Computed values

Calculations on interstitial F at the (211) twin boundary in C11b WSi2 (one solute atom per 0.85 nm²) with RPBE (remark: not checked against measurements) yield a minimum segregation energy over all sites, referenced to an interstitial site in bulk WSi₂ (negative = attractive) of -2.98 eV.